DFT results

[r²SCAN] Pb4SnSTe4 (space group R-3m), (10-10) in-plane biaxial strain of +1%: ΔE vs. the undeformed cell = 1.481 meV atom⁻¹, average in-plane stress (tensile positive) = 0.725 GPa
[optPBE-vdW] Sc3In2GaN6 (space group P3m1), +1.12% shear deformation between [1-100] and [0001]: ΔE vs. the undeformed cell = 0.278 meV atom⁻¹, σ_shear = 0.528 GPa
[r²SCAN] Sc4La3BiO12 (space group P1), -2% biaxial strain in the (001) plane: ΔE vs. the undeformed cell = 8.386 meV atom⁻¹, average in-plane stress (tensile positive) = -5.127 GPa
[LDA] zinc germanium phosphide (ZnGeP2) (space group P-4m2), (001) in-plane biaxial strain of +2%: ΔE vs. the undeformed cell = 6.342 meV atom⁻¹, average in-plane stress (tensile positive) = 2.575 GPa
[Stillinger-Weber (force field)] CdHg2ZnTe4 (space group P-4m2), (110) in-plane biaxial strain of -2%: ΔE vs. the undeformed cell = 4.548 meV atom⁻¹, average in-plane stress (tensile positive) = -1.146 GPa
[GGA-PBEsol] In2Al5P3As4 (space group R3m), -1.5% uniaxial deformation along [0001]: ΔE vs. the undeformed cell = 2.001 meV atom⁻¹, σ_uniaxial (tensile > 0) = -1.836 GPa
[GGA-PBEsol] wolframite-type GaTaO4 (space group P2/c), +2.4% biaxial strain in the (001) plane: ΔE vs. the undeformed cell = 12.83 meV atom⁻¹, average in-plane stress (tensile positive) = 7.724 GPa
[PET-OMat-S (machine-learned potential)] CaYPt2 (space group P4/mmm), +1.5% uniaxial strain along [001], other dimensions held: ΔE vs. the undeformed cell = 1.613 meV atom⁻¹, σ_uniaxial (tensile > 0) = 1.595 GPa
[PET-MAD-S 1.6 (machine-learned potential)] HfTaGaC (space group P-3m1), (11-20) in-plane biaxial strain of -0.5%: ΔE vs. the undeformed cell = 0.863 meV atom⁻¹, average in-plane stress (tensile positive) = -1.756 GPa
[GFN1-xTB (tight binding)] fluorite-type cobalt disilicide, -3% strain along [111], no Poisson relaxation: ΔE vs. the undeformed cell = 10.33 meV atom⁻¹, σ_uniaxial (tensile > 0) = -8.474 GPa
[CHGNet 0.3.0 (machine-learned potential)] SrCu2O2 (space group I41/amd), -1.6% uniaxial strain along [110]: ΔE vs. the undeformed cell = 0.667 meV atom⁻¹, σ_uniaxial (tensile > 0) = -0.849 GPa
[r²SCAN] KSbS2 (space group C2/c), -1.5% uniaxial deformation along [010]: ΔE vs. the undeformed cell = 0.272 meV atom⁻¹, σ_uniaxial (tensile > 0) = -0.201 GPa